First-principles data

| Compound | Symmetry | System | Functional | Volume [Å^3/atom] |
|---|---|---|---|---|
| CdZn4Se4Te | R3m | -1% biaxial strain in the (0001) plane | PET-OMat-S (machine-learned potential) | 25.6 |